First-principles data

With HSE, we obtain for a carbon–fluorine defect pair ($\mathrm{C_{O}}$–$\mathrm{F_{O}}$) in m-ZrO$_2$ (charge 0, spin 1/2, on the O site with 4 Zr at a mean 2.21 Å and the O site with 3 Zr at a mean 2.09 Å, about C1 symmetry, nucleus: Zr with 6 O at 2.07 to 2.33 Å and 1 C at 2.20 Å, 2.2 Å from the atom with the most spin) (remark: this charge is never the stable one; the isotropic part is numerically unsure by about 3 MHz; the isotropic part lacks core polarization) a ⁹¹Zr isotropic hyperfine coupling constant of -4.58 MHz.